First-principles data

| compound | symmetry | method | result | expt. |
|---|---|---|---|---|
| Cs2GdYO4 | P-3m1 | DFT (r2SCAN) | cell volume per atom 19 Å3/atom | - |
| trigonal Sr2LaSb2 | No. 164 | r2SCAN+rVV10 | electric field gradient V_zz at La 1.16 ×10²¹ V/m²; La quadrupolar asymmetry parameter η_Q 0.00; La NQCC (absolute value) 5.76 MHz; highest nuclear quadrupole resonance frequency of lanthanum 1.24 MHz; electric field gradient V_zz at Sr 2.01 ×10²¹ V/m²; Sr quadrupolar asymmetry parameter η_Q 0.00 | - |
| Y6SnGe2Se3 | C2/m | hybrid DFT (HSE06) | computed band gap in the presence of spin-orbit coupling 0.00 eV | - |
| rhombohedral KYTe2 | No. 166 | r2SCAN+rVV10 | electric field gradient V_zz at Te -0.50 ×10²¹ V/m²; Te quadrupolar asymmetry parameter η_Q 0.00 | - |
| monoclinic NaNi(SO4)F | No. 15 | hybrid DFT (HSE06) | computed E_g^dir 5.79 eV | - |
| monoclinic ScMgAu4 | No. 12 | DFT (r2SCAN) | real permittivity ε′ at 633 nm -4.2; imaginary part of the relative permittivity at 633 nm 16 | - |
| K2LaNpS4 | P2/m | r2SCAN+rVV10 | net magnetic moment μ 0.0 μB per atom | - |
| Mg2Cu2Au3 | Cmmm | DFT (r2SCAN) | average interband ε₂ between 800 and 2500 nm 25 | - |
| tetragonal Zn2SbBr | No. 122 | r2SCAN+rVV10 | computed direct band gap with SOC 1.36 eV | - |
| trigonal ordered Cs1.5K0.5PoO3 | No. 164 | r2SCAN+rVV10 | energy above the convex hull 22 meV atom⁻¹; energy of cohesion 3.57 eV per atom; theoretical density 5.32 g cm⁻³; formation energy with SOC -1.388 eV per atom | - |
| barite-type barium selenate | - | hybrid DFT (HSE06) | computed band gap 6.2 eV | - |
| Mn2VSe4 | C2/m | hybrid DFT (HSE06) | computed band gap 0.0 eV | - |
| hexagonal CaPtAs | No. 187 | DFT (r2SCAN) | real permittivity ε′ at 633 nm -6.6; imaginary part of the relative permittivity at 633 nm 11 | - |
| La2Pt3AuGa4 | P-4m2 | DFT (r2SCAN) | electric field gradient V_zz at La 5.52 ×10²¹ V/m²; La quadrupolar asymmetry parameter η_Q 0.18; La NQCC (absolute value) 27.5 MHz; highest nuclear quadrupole resonance frequency of lanthanum 5.88 MHz | - |
| hexagonal TiRhSn | No. 194 | DFT (r2SCAN) | average Ti Bader charge 1.23 e; average Rh Bader charge -1.22 e; average Sn Bader charge -0.01 e | - |
| orthorhombic ZrPTe | No. 71 | DFT (r2SCAN) | product of resistivity and electron mean free path along the least favourable axis 240 ×10⁻¹⁶ Ω m² | - |
| SrPt2AlSn | P4/nmm | DFT (r2SCAN) | formation enthalpy -0.9 eV per atom | - |
| tetragonal Rb4Mg3Cl10 | No. 139 | r2SCAN+rVV10 | formation enthalpy -2.3 eV per atom | - |
| CaYNi4Si4 | P4/mmm | DFT (r2SCAN) | average interband ε₂ between 800 and 2500 nm 30 | - |
| Cu4Au5Zn | P4/mmm | DFT (r2SCAN) | imaginary part of the interband dielectric function at 0.5 eV 49; imaginary part of the interband dielectric function at 0.75 eV 19; imaginary part of the interband dielectric function at 1 eV 6.9; imaginary part of the interband dielectric function at 1.25 eV 3.4; imaginary part of the interband dielectric function at 1.5 eV 1.9; imaginary part of the interband dielectric function at 2 eV 4.6 | - |
| monoclinic Ba2Fe2Ge2N | No. 12 | DFT (r2SCAN) | elastic stiffness C46 5.5 GPa | - |
| hexagonal Tm5Tl3 | No. 193 | DFT (r2SCAN) | density of states at the Fermi level with spin-orbit coupling 1.00 per eV per atom | - |
| rhombohedral Tl3Bi3US8 | No. 166 | r2SCAN+rVV10 | cell volume per atom 28 Å3/atom | - |
| monoclinic Rb2NpBr4Cl2 | No. 12 | r2SCAN+U | computed E_g^dir 2.23 eV; computed band gap in the presence of spin-orbit coupling 2.11 eV | - |
| tetragonal Pd3Bi | No. 139 | DFT (r2SCAN) | partial DOS of Pd 4d states at E_F per eV and Pd atom 0.26; partial DOS of Bi 6s states at E_F per eV and Bi atom 0.044; partial DOS of Bi 6p states at E_F per eV and Bi atom 0.38 | - |
| triclinic C20H16Cl2O4 | No. 2 | r2SCAN+rVV10 | distance between the nearest carbon and hydrogen atoms 1.08 Å; distance between the nearest carbon and oxygen atoms 1.22 Å; distance between nearest carbon atoms 1.35 Å; distance between the nearest carbon and chlorine atoms 1.75 Å | - |
| orthorhombic Ti3RhN | No. 63 | DFT (r2SCAN) | Fermi-level density of states 0.40 per eV per atom | - |
| K3Tl3CoO8 | R-3m | DFT (r2SCAN) | μ_0M 0.050 T | - |
| monoclinic ordered SrIn1.5Ga0.5 | No. 8 | DFT (r2SCAN) | lightness in the CIE L*a*b* color space 83; a* coordinate in CIELAB color space -3; color parameter b* -1; chroma C* 3 | - |
| hexagonal Nb4SnB3 | No. 194 | DFT (r2SCAN) | unscreened free-electron (Drude) plasma energy 3.62 eV; lowest principal unscreened plasma frequency 2.66 eV; lowest bulk plasmon energy 19.93 eV; α_s (opaque sample) 47 %; daylight transmittance of a 10 nm film 19 %; energy width ΔE of the hyperbolic window 0.00 eV | - |
| monoclinic In2S3 (indium sulfide) | No. 12 | DFT (r2SCAN) | energy above the convex hull 30 meV atom⁻¹; energy of cohesion 3.47 eV per atom; theoretical density 4.52 g cm⁻³ | In2S3 (I41/amd): cohesive energy 3.45 eV per atom (heats of formation); In2S3 (β, I41/amd): density 4.63 g/cm³ (300 K) |
| triclinic RbCON4H | No. 2 | DFT (r2SCAN) | average electron effective mass 4.00 m0 | - |